Calculated properties

The reaction [C6H6N]* + MoO2Cl2 → Cl* + [C6H6N]MoO2Cl at a full inhibitor layer of aniline (bound by aniline + OH* → C6H6N* + H2O; 3.6 per nm²), less one molecule per cell, on native oxide of Co metal (wurtzite CoO(0001) model, 5.7 bridging OH groups per nm²) (1.40 nm² supercell) was studied in optB88-vdW//r²SCAN+rVV10 (remark: not checked against measurements; this method nearly closes the oxide's gap), where its ΔE_r for forming the adsorbed products from the non-interacting reactants equals -1.90 eV.
Si3H8 adsorbed on a-HfO2 with a surface OH coverage of 6.7 per nm² (1.19 nm² slab cell, gas phase at 10 Pa) was studied in transition-state theory on HSE06-D3(BJ)//r²SCAN+rVV10 (remark: not checked against measurements; one patch of a glass that a learned potential made), where its log₁₀ of the equilibrium fractional surface coverage of the undissociated molecule at 250 °C, reactions excluded equals -3.7.
The reaction O-H* + Cu(hfac)2 → O-Cu(hfac)* + Hhfac (Cu(hfac)2 = bis(hexafluoroacetylacetonato)copper) at a full inhibitor layer of (dimethylamino)trimethylsilane (bound by SiMe3(NMe2) + H* → SiC3H9* + C2H7N; 0.7 per nm²) on model SiOCH: methylated a-SiO2, 2.8 Si-CH3 nm⁻², 1.4 OH nm⁻² (1.45 nm² slab cell, gas phase at 10 Pa) was studied in transition-state theory on HSE06-D3(BJ)//r²SCAN+rVV10 (remark: not checked against measurements; no saddle was found; one patch of a glass that a learned potential made; the products lie above the transition state; the slab may have a lower form; with estimated vibrations), where its log10 of the reactive sticking probability at 250 °C equals -11.7.
Within rev-vdW-DF2//r²SCAN+rVV10, diethylzinc adsorbed on a full inhibitor layer of butanethiol (bound by BuSH → C4H9S* + ½ H2; 5.6 per nm²) on TiN (100), bare (1.78 nm² supercell) (remark: not checked against measurements; its electronic state is in doubt; the reference layer relaxed to a lower form) is found to have an E_ads of the molecule (negative = bound) of -0.32 eV.
The reaction N-H* + Ru(EtCp)2 → N-Ru(EtCp)* + EtCpH (Ru(EtCp)2 = bis(ethylcyclopentadienyl)ruthenium) at a full inhibitor layer of 1,2-ethanedithiol (bound by ethanedithiol + NH2* → C2H5S2* + NH3; 3.4 per nm²), less one molecule per cell, on NH2/NH-terminated amorphous Si3N4 (4.3 NH2/nm², 4.3 NH/nm²) (1.16 nm² supercell) was studied in r²SCAN+rVV10 (remark: not checked against measurements; a lower path may exist; an unconfirmed saddle; its edge-sharing tetrahedra may be unusually reactive; one patch of a glass that a learned potential made; the reference layer relaxed to a lower form; the slab has a lower form), where its E_TS relative to the separated reactants equals 2.10 eV, its activation energy from the adsorbed state equals 2.93 eV and its transition-state energy difference between the inhibited and uninhibited surfaces (inhibited − uninhibited, each at its best site) equals 0.49 eV.
Within r²SCAN+rVV10, the reaction O-[C3H9Si]* + HfCl4 → O-HfCl3* + [C3H9Si]Cl at a full inhibitor layer of (dimethylamino)trimethylsilane (bound by SiMe3(NMe2) + H* → SiC3H9* + C2H7N; 2.8 per nm²), less one molecule per cell, on hydroxylated wurtzite ZnO(0001), with 5.6 bridging OH per nm² (1.44 nm² cell) (remark: not checked against measurements; an unconfirmed saddle; the polar slab has an unscreened field) is found to have an E_TS relative to the separated reactants of -1.23 eV and an activation energy from the adsorbed state of 2.35 eV.
Within transition-state theory on HSE06-D3(BJ)//r²SCAN+rVV10, the reaction O-H* + TiCl4 → O-TiCl3* + HCl at a full inhibitor layer of acetylacetone (enol) (bound by Hacac + OH* → C5H7O2* + H2O; 2.0 per nm²), less one molecule per cell, on a-TiO2 with a surface OH coverage of 4.1 per nm² (1.46 nm² slab cell, gas phase at 10 Pa) (remark: not checked against measurements; one patch of a glass that a learned potential made; with estimated vibrations) is found to have an Arrhenius activation energy at 250 °C, relative to the adsorbed state of 0.58 eV, a decadic logarithm of the rate coefficient in s⁻¹ for reaction out of the adsorbed state at 250 °C of 7.5, a log k_b (base 10, backward reaction, s⁻¹) at 250 °C of 8.4, an E_a,des of the gaseous product at 250 °C (Arrhenius) of 0.32 eV, a 250 °C desorption rate constant of the gaseous product, as log10(k/s⁻¹) of 12.2 and a log10 of the reactive sticking probability at 250 °C of 0.0.
Within rev-vdW-DF2//r²SCAN+rVV10, the reaction C6H17N2Si* → CH2* + C5H15N2Si* at a full inhibitor layer of bis(dimethylamino)dimethylsilane (bound by SiMe2(NMe2)2 → SiC6H17N2* + ½ H2; 1.9 per nm²) on Ru (0001), bare (1.57 nm² supercell) (remark: r2SCAN+rVV10 missed its lab check on layers' densities and losses; the products may lie far above their lowest places) is found to have a reaction energy to the adsorbed products of -0.31 eV.
Within transition-state theory on optB88-vdW//r²SCAN+rVV10, bis(cyclopentadienyl)dihydridomolybdenum adsorbed on a-Ta2O5 with a surface OH coverage of 4.7 per nm² (1.27 nm² slab cell, gas phase at 10 Pa) (remark: not checked against measurements; one patch of a glass that a learned potential made; the slab has a lower form) is found to have a log₁₀ of the equilibrium fractional surface coverage of the undissociated molecule at 250 °C, reactions excluded of -0.7.
H2O adsorbed on a full inhibitor layer of acetylacetone (enol) (bound by Hacac → C5H7O2* + ½ H2; 2.7 per nm²) on Co (0001), bare (1.47 nm² supercell) was studied in transition-state theory on r²SCAN+rVV10 (remark: this method missed its lab check on layers' densities and losses), where its Arrhenius activation energy of molecular desorption at 250 °C equals 0.29 eV, its log10 of the attempt frequency for molecular desorption in s⁻¹ at 250 °C equals 14.3, its log10 k_des (k_des in s⁻¹) for desorption of the intact molecule at 150 °C equals 10.9, its log10 k_des (k_des in s⁻¹) for desorption of the intact molecule at 250 °C equals 11.6, its log10 k_des (k_des in s⁻¹) for desorption of the intact molecule at 350 °C equals 12.0 and its log10 k_des (k_des in s⁻¹) for desorption of the intact molecule at 450 °C equals 12.3.
MoF6 adsorbed on a full inhibitor layer of butanethiol (bound by BuSH → C4H9S* + ½ H2; 5.9 per nm²), less one molecule per cell, on bare Mo(110) (1.54 nm² cell) was studied in r²SCAN+rVV10 (remark: not checked against measurements), where its E_ads of the molecule (negative = bound) equals -2.47 eV.
AlCl3 adsorbed on a full inhibitor layer of butanethiol (bound by BuSH → C4H9S* + ½ H2; 6.1 per nm²), less one molecule per cell, on bare W(110) (1.48 nm² cell) was studied in optB88-vdW//r²SCAN+rVV10 (remark: not checked against measurements; it binds more strongly between the inhibitors; the reference layer relaxed to a lower form), where its E_ads of the molecule (negative = bound) equals -0.57 eV.
Bis(ethylcyclopentadienyl)ruthenium adsorbed on pristine cubic TaN(100), distorted (1.54 nm² supercell) was studied in r²SCAN+rVV10 (remark: a structure isn't fully relaxed; the ideal slab's distortion is peculiar to this cell), where its supercell dipole moment change due to adsorption, positive when the positive end points to the vacuum equals 0.57 e Å, its adsorption-induced change in work function, ΔW equals -0.65 eV, its zero-point correction to the adsorption energy, ΔE_ZPE equals -0.02 eV and its harmonic adsorption entropy at 250 °C and 1 bar equals -184 J/(mol K).
The reaction O-H* + HfCl4 → O-HfCl3* + HCl on GaN(0001), with OH on three in four of the top Ga atoms and H2O on the rest (1.05 nm² cell, gas at 10 Pa) was studied in transition-state theory on ωB97M-V//r²SCAN+rVV10 (remark: r2SCAN+rVV10 missed its lab check on sticking probabilities; a lower path may exist; other bonds change too; the polar slab has an unscreened field; the slab has a lower form), where its log k_b (base 10, backward reaction, s⁻¹) at 250 °C equals 8.2 and its log10 of the reactive sticking probability at 250 °C equals 0.0.
Within transition-state theory on HSE06-D3(BJ)//r²SCAN+rVV10, tetrakis(dimethylamido)hafnium adsorbed on a full inhibitor layer of aniline (bound by aniline → aniline*; 0.9 per nm²) on a-Al2O3 with 7.2 F/nm² (1.11 nm² slab cell, gas phase at 10 Pa) (remark: not checked against measurements; one patch of a glass that a learned potential made; the slab has a lower form; with estimated vibrations) is found to have a log₁₀ of the equilibrium fractional surface coverage of the undissociated molecule at 250 °C, reactions excluded of -3.1.
The reaction O-H* + HfCl4 → O-HfCl3* + HCl at a full inhibitor layer of ethanol (bound by EtOH + OH* → C2H5O* + H2O; 3.4 per nm²), less one molecule per cell, on amorphous MoO3 with 4.1 × 10¹⁴ OH/cm² (model of Mo native oxide) (1.46 nm² supercell) was studied in HSE06-D3(BJ)//r²SCAN+rVV10 (remark: not checked against measurements; from a constrained structure, not a true saddle; one patch of a glass that a learned potential made; the products lie above the transition state), where its E_TS relative to the separated reactants equals -0.54 eV and its transition-state energy difference between the inhibited and uninhibited surfaces (inhibited − uninhibited, each at its best site) equals -0.02 eV.
Within r²SCAN+rVV10, (1-ethyl-1,4-cyclohexadiene)(ethylbenzene)ruthenium adsorbed on H/4H-SiC(0001) (one H on every first-layer Si) (0.98 nm² supercell) (remark: not checked against measurements; crowded by its periodic images; on the hexagonally stacked one of this polytype's two terraces) is found to have an E_ads of the molecule (negative = bound) of -0.72 eV.
H2 adsorbed on hydroxylated monoclinic ZrO2(-111), with 4.5 bridging OH per nm², carrying the product of Ru(C6H6)(chd) → Ru(C6H6)* + chd (1.33 nm² cell) was studied in r²SCAN+rVV10 (remark: not checked against measurements), where its E_ads of the molecule (negative = bound) equals -0.18 eV.
Within transition-state theory on optB88-vdW//r²SCAN+rVV10, the reaction O-H* + Ru(tmm)(CO)3 → O-Ru(CO)3(tmm·H)* (Ru(tmm)(CO)3 = tricarbonyl(trimethylenemethane)ruthenium) on Si0.5Ge0.5(100) carrying OH on the Si and H on the Ge of each dimer, alternately on either side of the row (1.22 nm² slab cell, gas phase at 10 Pa) (remark: r2SCAN+rVV10 missed its lab check on sticking probabilities; a lower path may exist; one random arrangement of the alloy; the saddle covers only part of the step; the saddle may be that of another motion) is found to have an Arrhenius activation energy at 250 °C, relative to the adsorbed state of 0.91 eV, a decadic logarithm of the rate coefficient in s⁻¹ for reaction out of the adsorbed state at 250 °C of 3.2, a log k_b (base 10, backward reaction, s⁻¹) at 250 °C of 3.2 and a log10 of the forward rate per site in s⁻¹ at 250 °C, ignoring the reverse reaction of -4.1.
H2 adsorbed on Si(100)-(2×1), with one H on each dimer atom, carrying the product of Si-H* + Ru(EtCp)(dmpd) → Si-Ru(EtCp)* + Hdmpd (1.18 nm² supercell) was studied in HSE06-D3(BJ)//r²SCAN+rVV10 (remark: not checked against measurements; the reference surface relaxed to a lower form), where its E_ads of the molecule (negative = bound) equals -0.29 eV.
The reaction [C3H2N2]H* + HfCl4 → [C3H2N2]HfCl3* + HCl at a full inhibitor layer of imidazole (bound by imidazole → C3H3N2* + ½ H2; 6.1 per nm²) on Cu (111), bare (1.48 nm² supercell) was studied in r²SCAN+rVV10 (remark: not checked against measurements), where its E_TS relative to the separated reactants equals 1.82 eV, its activation energy from the adsorbed state equals 2.28 eV and its reaction energy from the separated reactants to the separated products equals 1.73 eV.
Within r²SCAN+rVV10, the reaction Ru(EtCp)2 → C14H17Ru* + H* (by C-H scission, with the H going to the surface's N; Ru(EtCp)2 = bis(ethylcyclopentadienyl)ruthenium) on clean tetragonal W2N(001) with a β-Mo2N-type structure (1.46 nm² supercell) (remark: this method missed its lab check on barriers; crowded by its periodic images; the adsorbed molecule has a nearly broken bond; the slab has a lower form) is found to have an activation energy from the adsorbed state of 1.82 eV.
The reaction Mo(CO)2(NO)* + H2 → MoH(CO)2(NO)* + H* (with that H on an atom that held the fragment) on Cu2O(100) with 5.6 bridging OH per nm² (a model of copper's native oxide), carrying the product of O-H* + Mo(MeCp)(CO)2(NO) → O-Mo(CO)2(NO)* + MeCpH (1.43 nm² slab cell, gas phase at 10 Pa) was studied in transition-state theory on rev-vdW-DF2//r²SCAN+rVV10 (remark: not checked against measurements; the product can fall back, so it assumes a further step that takes 1 s), where its log10(r_net / s⁻¹) per site at 150 °C, competing reactions neglected equals -9.7, its log10(r_net / s⁻¹) per site at 250 °C, competing reactions neglected equals -9.7, its log10(r_net / s⁻¹) per site at 350 °C, competing reactions neglected equals -9.8 and its log10(r_net / s⁻¹) per site at 450 °C, competing reactions neglected equals -9.8.
Within rev-vdW-DF2//r²SCAN+rVV10, the reaction MoO2Cl2 → MoO2Cl* + Cl* at a full inhibitor layer of butanethiol (bound by BuSH → C4H9S* + ½ H2; 5.7 per nm²), less one molecule per cell, on Ir (111), bare (1.59 nm² supercell) (remark: not checked against measurements) is found to have a ΔE_r for forming the adsorbed products from the non-interacting reactants of -1.50 eV.
Within transition-state theory on r²SCAN+rVV10, the reaction Hf(NMe2)4 → Hf(NMe2)3* + NMe2* (Hf(NMe2)4 = tetrakis(dimethylamido)hafnium) at a full inhibitor layer of butanethiol (bound by BuSH → C4H9S* + ½ H2; 6.5 per nm²) on NiAl (110), bare (0.92 nm² slab cell, gas phase at 10 Pa) (remark: not checked against measurements; a surface atom is drawn up, over an unknown barrier; an inhibitor lifts off the surface, over an unknown barrier; an unconfirmed saddle; crowded by its periodic images; includes a rearrangement of the surface; with estimated vibrations) is found to have a log10 of the attempt frequency for reaction from the adsorbed state in s⁻¹ at 250 °C of 8.5 and a decadic logarithm of the rate coefficient in s⁻¹ for reaction out of the adsorbed state at 250 °C of -13.8.
Within r²SCAN+rVV10, the reaction MoO2(acac)* + H2 → MoHO2* + Hacac on amorphous WO3 with 4.1 OH per nm² (a model of tungsten's native oxide), carrying the product of MoO2(acac)2 → MoO2(acac)* + acac* (1.46 nm² supercell) (remark: one patch of a glass that a learned potential made; the precursor's own reaction is doubtful) is found to have a d_TS(H–O) of the bond formed in the reaction of 1.28 angstrom, a d_TS(Mo–H) of the bond formed in the reaction of 1.88 angstrom, an interatomic H–H distance at the TS for a bond that breaks of 0.93 angstrom, a Mo-O interatomic distance at the TS geometry (shorter of two bonds broken in the reaction) of 2.03 angstrom, a longer of the two scissile Mo–O bond lengths in the TS geometry of 3.47 angstrom and a lower bound on the magnitude of the imaginary vibrational frequency at the transition state of 612 cm^-1.
H2 adsorbed on AlN(0001), with NH2 on three in four of the top Al atoms and NH3 on the rest, carrying the product of N-H* + Ru(dmpd)2 → N-Ru(dmpd)* + Hdmpd (1.00 nm² cell) was studied in optB88-vdW//r²SCAN+rVV10 (remark: not checked against measurements; the polar slab has an unscreened field; the precursor's own reaction is doubtful; the reference surface relaxed to a lower form), where its E_ads of the molecule (negative = bound) equals -0.11 eV.
The reaction O-H* + HfCpCl3 → O-Hf(C5H5)Cl2* + HCl (HfCpCl3 = trichloro(cyclopentadienyl)hafnium) on amorphous RuO2 film on Ru(0001) bearing 3.8 OH/nm² (model of the native oxide on Ru) (1.57 nm² supercell) was studied in rev-vdW-DF2//r²SCAN+rVV10 (remark: r2SCAN+rVV10 missed its lab check on barriers; a higher saddle may lie on the way; its electronic state is in doubt; one patch of a glass that a learned potential made; other bonds change too), where its E_TS relative to the separated reactants equals -0.17 eV.